Calculated properties

Crystal, Space group, Functional, Remark, Result
orthorhombic Ti₃Ta₂NbFe₃Ru₃, No. 35, PET-OMat-S (machine-learned potential), -, Voigt–Reuss–Hill shear modulus 76.48 GPa; Hill Young's modulus E_H 203.1 GPa; Poisson's ratio (Hill) 0.328; longitudinal wave velocity of the polycrystalline aggregate 5.429 km/s; transverse acoustic velocity v_T in polycrystalline form 2.746 km/s; Debye temperature from elastic constants 375.1 K
chalcopyrite CuTlSe₂, -, DFT-r2SCAN, -, Voigt–Reuss–Hill shear modulus 19.46 GPa; Hill Young's modulus E_H 51.27 GPa; elastic tensor component C11 69.37 GPa; elastic tensor component C12 47.73 GPa; elastic tensor component C13 37.09 GPa; elastic tensor component C33 50.69 GPa
Cd2Zn4S3Te3, P3m1, SG4, -, Voigt–Reuss–Hill shear modulus 18.14 GPa; Hill Young's modulus E_H 49.01 GPa; elastic tensor component C11 79.21 GPa; elastic tensor component C12 43.69 GPa; elastic tensor component C13 36.62 GPa; elastic tensor component C33 101.5 GPa
monoclinic ordered ZnSe₀.₆Te₀.₄, No. 12, PET-OMAD-S (machine-learned potential), -, Voigt–Reuss–Hill shear modulus 32.71 GPa; Hill Young's modulus E_H 82.20 GPa; Poisson's ratio (Hill) 0.256; longitudinal wave velocity of the polycrystalline aggregate 3.850 km/s; transverse acoustic velocity v_T in polycrystalline form 2.203 km/s; Debye temperature from elastic constants 267.7 K
rhombohedral Hg₂Zn₃S₃Se₂, No. 160, PET-MAD-S 1.6 (machine-learned potential), -, Voigt–Reuss–Hill shear modulus 21.59 GPa; Hill Young's modulus E_H 57.80 GPa; elastic tensor component C11 83.38 GPa; elastic tensor component C12 43.92 GPa; elastic tensor component C13 43.01 GPa; elastic tensor component C33 116.0 GPa
trigonal NaFeO₆Cl, No. 149, MACE-MPA-0+D3(BJ) (machine-learned potential), doubtful: it relaxed to a cell whose proportions differ from the given one's by over 8%, Voigt–Reuss–Hill shear modulus 27.97 GPa; Hill Young's modulus E_H 72.61 GPa; elastic tensor component C11 143.7 GPa; elastic tensor component C12 78.93 GPa; elastic tensor component C13 25.95 GPa; elastic tensor component C33 63.05 GPa
ZrCuAl, P63/mmc, MACE-MPA-0 (machine-learned potential), -, Voigt–Reuss–Hill shear modulus 66.25 GPa; Hill Young's modulus E_H 164.2 GPa; elastic tensor component C11 230.2 GPa; elastic tensor component C12 72.43 GPa; elastic tensor component C13 64.91 GPa; elastic tensor component C33 124.0 GPa
Sr2Mn2OS2F2, I4/mmm, SevenNet-l3i5 (machine-learned potential), -, Voigt–Reuss–Hill shear modulus 25.57 GPa; Hill Young's modulus E_H 66.24 GPa; Poisson's ratio (Hill) 0.295; longitudinal wave velocity of the polycrystalline aggregate 4.585 km/s; transverse acoustic velocity v_T in polycrystalline form 2.470 km/s; Debye temperature from elastic constants 314.7 K
monoclinic Sn₃PbS₂Se₂, No. 12, MACE-MPA-0 (machine-learned potential), -, Voigt–Reuss–Hill shear modulus 20.08 GPa; Hill Young's modulus E_H 53.00 GPa; Γ-point frequency of the computational cell's topmost phonon branch 188.7 cm^-1; mixing energy relative to Pb₂SSe and Sn₂SSe in the C2/m structure 2.585 meV/atom; Poisson's ratio (Hill) 0.320; longitudinal wave velocity of the polycrystalline aggregate 3.544 km/s
monoclinic calcium scandate, No. 11, MACE-MPA-0 (machine-learned potential), -, Voigt–Reuss–Hill shear modulus 38.87 GPa; Hill Young's modulus E_H 104.9 GPa; Poisson's ratio (Hill) 0.349; longitudinal wave velocity of the polycrystalline aggregate 6.991 km/s; transverse acoustic velocity v_T in polycrystalline form 3.365 km/s; Debye temperature from elastic constants 474.1 K
tetragonal Ta₂W₂Cu, No. 139, PET-OMat-S (machine-learned potential), -, Voigt–Reuss–Hill shear modulus 71.51 GPa; Hill Young's modulus E_H 193.8 GPa; elastic tensor component C11 309.5 GPa; elastic tensor component C12 195.2 GPa; elastic tensor component C13 188.0 GPa; elastic tensor component C33 260.6 GPa
Hg3S2Te, Imm2, DFT-PBEsol, -, Voigt–Reuss–Hill shear modulus 14.54 GPa; Hill Young's modulus E_H 39.94 GPa; Poisson's ratio (Hill) 0.373; longitudinal wave velocity of the polycrystalline aggregate 3.038 km/s; transverse acoustic velocity v_T in polycrystalline form 1.365 km/s; Debye temperature from elastic constants 150.7 K
Zr3SeS2, R32, PET-OMAD-S (machine-learned potential), -, Voigt–Reuss–Hill shear modulus 88.49 GPa; Hill Young's modulus E_H 217.7 GPa; Γ-point frequency of the computational cell's topmost phonon branch 314.6 cm^-1; mixing energy relative to ZrS and ZrSe in the P6̄m2 structure 19.40 meV/atom; Poisson's ratio (Hill) 0.230; longitudinal wave velocity of the polycrystalline aggregate 6.277 km/s
tetragonal W₂IrCo, No. 123, PET-OMat-S (machine-learned potential), -, Voigt–Reuss–Hill shear modulus 138.7 GPa; Hill Young's modulus E_H 360.1 GPa; elastic tensor component C11 570.9 GPa; elastic tensor component C12 108.9 GPa; elastic tensor component C13 217.5 GPa; elastic tensor component C33 444.6 GPa
monoclinic MgAs₂O₄, No. 12, MACE-MPA-0 (machine-learned potential), -, Voigt–Reuss–Hill shear modulus 21.82 GPa; Hill Young's modulus E_H 52.69 GPa; Γ-point frequency of the computational cell's topmost phonon branch 698.6 cm^-1; Poisson's ratio (Hill) 0.207; longitudinal wave velocity of the polycrystalline aggregate 4.034 km/s; transverse acoustic velocity v_T in polycrystalline form 2.452 km/s
tetragonal BaRuIrGe₂, No. 119, SevenNet-0 (machine-learned potential), -, Voigt–Reuss–Hill shear modulus 24.37 GPa; Hill Young's modulus E_H 64.36 GPa; elastic tensor component C11 111.0 GPa; elastic tensor component C12 58.46 GPa; elastic tensor component C13 44.30 GPa; elastic tensor component C33 59.69 GPa
hexagonal YPd₃Al₂, No. 191, PET-OMat-S (machine-learned potential), -, Voigt–Reuss–Hill shear modulus 53.07 GPa; Hill Young's modulus E_H 138.2 GPa; elastic tensor component C11 182.9 GPa; elastic tensor component C12 70.17 GPa; elastic tensor component C13 84.78 GPa; elastic tensor component C33 209.0 GPa
orthorhombic HfTiSi, No. 69, PET-OMat-S (machine-learned potential), -, Voigt–Reuss–Hill shear modulus 91.96 GPa; Hill Young's modulus E_H 224.7 GPa; Poisson's ratio (Hill) 0.222; longitudinal wave velocity of the polycrystalline aggregate 5.616 km/s; transverse acoustic velocity v_T in polycrystalline form 3.358 km/s; Debye temperature from elastic constants 428.0 K
tetragonal BeGa₂SiN₄, No. 121, PET-OMAD-S (machine-learned potential), -, Voigt–Reuss–Hill shear modulus 123.6 GPa; Hill Young's modulus E_H 307.5 GPa; elastic tensor component C11 300.8 GPa; elastic tensor component C12 140.1 GPa; elastic tensor component C13 149.9 GPa; elastic tensor component C33 319.4 GPa
trigonal Mg₂Zn₄SeS₄Te, No. 143, PET-MAD-S 1.6 (machine-learned potential), -, Voigt–Reuss–Hill shear modulus 24.71 GPa; Hill Young's modulus E_H 65.31 GPa; elastic tensor component C11 98.42 GPa; elastic tensor component C12 47.54 GPa; elastic tensor component C13 38.86 GPa; elastic tensor component C33 101.4 GPa
cubic VCu₃, No. 225, MACE-MPA-0 (machine-learned potential), -, Voigt–Reuss–Hill shear modulus 43.91 GPa; Hill Young's modulus E_H 119.0 GPa; Poisson's ratio (Hill) 0.355
AgC2N3, Cmcm, MACE-MPA-0+D3(BJ) (machine-learned potential), doubtful: it relaxed to a cell whose proportions differ from the given one's by over 8%, Voigt–Reuss–Hill shear modulus 6.36 GPa; Hill Young's modulus E_H 17.19 GPa; Poisson's ratio (Hill) 0.351; longitudinal wave velocity of the polycrystalline aggregate 2.967 km/s; transverse acoustic velocity v_T in polycrystalline form 1.422 km/s; Debye temperature from elastic constants 191.8 K
orthorhombic Sr₂CaAu, No. 38, PET-OMat-S (machine-learned potential), -, Voigt–Reuss–Hill shear modulus 9.88 GPa; Hill Young's modulus E_H 25.44 GPa; Poisson's ratio (Hill) 0.287; longitudinal wave velocity of the polycrystalline aggregate 2.797 km/s; transverse acoustic velocity v_T in polycrystalline form 1.529 km/s; Debye temperature from elastic constants 147.8 K
tetragonal Cu₄TiSe₄, No. 121, PET-OMat-S (machine-learned potential), -, Voigt–Reuss–Hill shear modulus 23.29 GPa; Hill Young's modulus E_H 61.74 GPa; elastic tensor component C11 85.91 GPa; elastic tensor component C12 40.25 GPa; elastic tensor component C13 48.45 GPa; elastic tensor component C33 85.15 GPa